Simulation summary

Compound  System  Theory  Remark  Result
gaseous TaF4(NH2)  name: amidotetrafluorotantalum  r2SCAN-D4//ωB97X-D3(BJ)  not checked against measurements  VIE 11.05 eV; adiabatic ionisation potential (AIP) 9.82 eV; electron affinity at the fixed neutral geometry 0.30 eV; EA_adiab 0.50 eV; vertical photodetachment energy of the anion 1.15 eV
clean (0001) surface of ruthenium  reaction Ru(EtCp)2 → C14H17Ru* + H* (by C-H scission; Ru(EtCp)2 = bis(ethylcyclopentadienyl)ruthenium) at a full inhibitor layer of methanesulfonic acid (bound by MeSO3H → CH3SO3* + ½ H2; 5.7 per nm²), 1.57 nm² supercell  r2SCAN+rVV10  not checked against measurements; includes a rearrangement of the surface; the inhibitors move aside, over an unknown barrier  reaction energy from the separated reactants to the adsorbed products 0.89 eV
Al at the Σ11 (113)[1-10] symmetric tilt grain boundary in fcc Rh  substitutional (Rh replaced), solute loading 2.78 atoms per nm²  LAK + Landauer transport  the same calculation in r2SCAN missed its lab check on pure metals' clean boundaries; may not be converged  change in specific resistance relative to the clean grain boundary 0.129 fΩ m²; AR 0.315 fΩ m²; mean electron reflectance 42.9 %; Landauer conductance per unit area 1.363 ×10¹⁵ S/m²
PH3/β-Mo2N(001) (clean surface)  molecular adsorption, coverage 0.69 nm⁻²  rev-vdW-DF2  the same calculation in r2SCAN+rVV10 missed its lab check; the surface is metastable, as it has a lower form; at best metastable, as a reacted form is lower in r2SCAN+rVV10  E_ads (negative for stable adsorption) -1.21 eV
reactant-side complex (gas-phase protolysis, MoOF4 + N2H4 → MoO(NH2NH)F3 + HF)  multiplicity = 1  ωB97X-D3(BJ)  -  Mo–F distance (bond broken in the reaction) 1.86 Å; molybdenum-fluorine bond order from Mayer analysis for the bond that the reaction breaks 0.87; H–N distance (bond broken in the reaction) 1.02 Å; hydrogen-nitrogen bond order from Mayer analysis for the bond that the reaction breaks 0.99; d(Mo–N) for the bond formed by the reaction 2.39 Å; bond order (Mayer) of the Mo–N bond formed on going from reactants to products 0.44
bare monoclinic ZrO2(-111)  ligand transfer O* + NbF5 → O-NbF4* + F*, which hands F to a top Zr atom (originally bonded to 6 O), 1.33 nm² cell  transition-state theory on r2SCAN+rVV10  not checked against measurements; a higher saddle may lie on the way  log10 of the unimolecular rate constant in s⁻¹ at 150 °C, adsorbed state to transition state 7.2; log10 of the unimolecular rate constant in s⁻¹ at 250 °C, adsorbed state to transition state 8.2; log10 of the unimolecular rate constant in s⁻¹ at 350 °C, adsorbed state to transition state 8.9
a-InGaZnO4  O atom (bonded to 1 In and 2 Ga at 1.85 to 2.19 Å), defect-free, melt-quenched sample 3  LAK on r2SCAN geometries  such values missed their lab check; a learned potential made the glass  ¹⁷O quadrupolar coupling constant C_Q 3.95 MHz
ZrCp(NMe2)3 adsorbed on Si0.5Ge0.5(100)-(2×1), with one Cl on each dimer atom  coverage 0.82 per nm², intact  r2SCAN+rVV10  not checked against measurements; the gap nearly closes, so it's sensitive to the cell and method; one random arrangement of the alloy  E_ads (negative for stable adsorption) -0.64 eV